Q: What does PET-MAD (a learned potential) give for a (10-13) grain boundary in Ru with O in hole 1 and C in hole 2 and O in hole 3?
A: The ΔE_seg per defect is -1.16 eV, the grain boundary energy (GBE) is -1.88 J m⁻² and the volume expansion per unit boundary area is 1.02 Å.

Q: What does PET-MAD (a learned potential) give for oxygen on Re_ML/Ag(111)?
A: The adsorption energy of oxygen at a coverage of 1/4 ML is -6.14 eV, the incremental adsorption energy of O from 1/4 to 1/2 ML coverage is -4.59 eV, the differential O chemisorption energy (1/2 → 1 ML) is -3.87 eV and the perpendicular O–substrate stretch at θ = 1/4 ML is 359 1/cm.